Computed values

Compound  Symmetry  Theory  Bulk modulus [GPa]
tetragonal Mn2BeSi3  I41md, no. 109  r2SCAN meta-GGA  221
triclinic zinc(II) iodide  P1, no. 1  r2SCAN+rVV10  16
cubic PdAl2  Fm-3m, no. 225  r2SCAN meta-GGA  121
monoclinic boron trisulfide  Cc, no. 9  r2SCAN meta-GGA  86